First-principles data

Cu(P(CH3)3)Cp adsorbed on Al-terminated θ-CuAl2(001) was studied in rev-vdW-DF2, where its nearest surface Al distance from adsorbate Cu equals 2.46 Å, its nearest surface Al distance from adsorbate C equals 2.22 Å, its Cu-P bond length of the adsorbed species equals 2.30 Å, its longest C-P bond length in the adsorbate equals 1.84 Å, its d_max(C-C) within the adsorbate equals 1.46 Å and its Cu-C bond length of the adsorbed species equals 2.34 Å.